DFT results

Crystal	Space group	System	Functional	Remark	Result
(11-20) slab in vacuum with 14 cation layers cleaved from bulk wurtzite ZnO (space group P6_3mc)	-	bare	r2SCAN+rVV10	not checked against measurements	fraction of the bulk polar displacement present at the slab centre, along the bulk polar direction 100 %; magnitude of the in-plane cation–anion polar displacement at the film center 0.625 Å; out-of-plane cation–anion polar displacement magnitude δ⊥ at the film center 0.002 Å
non-polar orthorhombic (Pbcn) HfO2 with uncompensated vacancies on 1.56% of the O sites	-	clamped to the polar phase's (001) plane at -2% biaxial strain, in its own lowest orientation, Hf32O63 cell	PBEsol	not checked against measurements	shortest edge length of the pseudo-cubic unit cell 4.916 Å; bpc (apc ≤ bpc ≤ cpc) 5.122 Å; longest pseudocubic lattice parameter 5.716 Å
4H-SiC	P63mc	Be on C's site, in its lowest form at each charge	DD-r2SCAN	not checked against measurements	defect relaxation volume in charge state -1 at EF = E_VBM 9.9 Å3; relaxation volume of the defect with charge -1, electron chemical potential at the CBM 9.4 Å3; change in formation energy per unit tensile biaxial strain in the (001) plane for charge state -1 with the Fermi level at the valence band maximum -189 meV/%; lowest slope of formation energy vs. tensile strain among defect orientations, uniaxial stress along [100], charge -1, Fermi level at the valence band maximum -90 meV/%; formation energy change per unit tensile strain under [100] uniaxial stress, highest value over orientations, q = -1, EF at the valence band maximum -47 meV/%
bixbyite In2O3	Ia-3	Zn on In's site next to interstitial H, charge +1, spin 1/2, on the In site with 6 O at a mean 2.19 Å, about C1 symmetry, nucleus: In with 6 O at 2.15 to 2.26 Å, 2.26 Å from the atom with the most spin	r2SCAN on HSE06 geometries	the isotropic part lacks core polarization	A_iso(¹¹⁵In) -59.4 MHz; anisotropic ¹¹⁵In hyperfine interaction constant b (A∥ = a + 2b) -1.95 MHz
the gas-phase dissociative electron attachment e⁻ + Rh(EtCp)(C2H4) → Rh(C2H4)⁻ + EtCp	-	-	PBE0-D3(BJ)//ωB97X-D3(BJ)	not checked against measurements	thermodynamic energy threshold E_thr at 0 K 2.70 eV
attack of OH⁻ in water that cleaves the In–N bond of [In(OH)3–NH2]⁻ (an anionic cluster modeling InN in an alkaline environment)	-	3 further explicit waters, etchant at 1 mol/L, hydrolysis	ωB97M-V/SMD//B3LYP-D4	this method missed its lab check; continuum solvation is poor at so high a charge; the metal has fewer neighbors than in many solids, so may react far more easily than its film; the metal may hold too few waters; ωB97M-V's barriers on metals are below measured ones	in vacuo electronic energy contribution to the free energy of activation at 25 °C 18.1 kJ/mol; continuum solvation contribution to the Gibbs energy of activation at 25 °C 6.2 kJ/mol; ZPE part of the Gibbs barrier (25 °C) -1.5 kJ/mol; thermal enthalpy term ΔH‡_therm of the Gibbs energy of activation at 25 °C -0.3 kJ/mol; entropy term (-TΔS) of the free energy barrier at 25 °C -0.3 kJ/mol
TiSi2	Fddd	substitutional Nb impurity at the Ti site	optB86b-vdW on r2SCAN geometries	not checked against measurements	heat of solution of niobium (references: bulk Nb and bulk Ti) -0.01 eV
B3 AlAs	-	As vacancy, charge +1, atom: Al with 3 As at 2.46 Å, 2.4 Å from the defect	r2SCAN	the vacancy's electrons may be shared out unevenly	Al Bader charge q (ground state) 1.55 e; Bader charge difference Δq of Al (defective minus pristine crystal) -0.44 e